Q: What does r2SCAN meta-GGA give for an In atom (bonded to 5 O; 2.54 Å from the defect) at interstitial H (charge -1; as a hydroxyl; nearest metals Ga at 2.4 Å, Zn at 2.5 Å, In at 2.5 Å, Zn at 3.0 Å and In at 3.0 Å) in a-InGaZnO4 (low density, 4.75 g/cc) (remark: not checked against measurements; a learned potential made the glass; it may ionize in a larger cell; metals trap two of the electrons, and in HSE06 such forms are almost never as stable as charge +1; without the cell's charged background, about 0.2 eV higher per unit of positive charge; with the core hole its sign may differ)?
A: The In 1s XPS binding energy shift (initial-state approximation) referenced to the mean of all In sites in the defect-free film is 0.21 eV and the initial-state In 1s core-level binding energy shift relative to the same atom in the defect-free structure is 0.14 eV.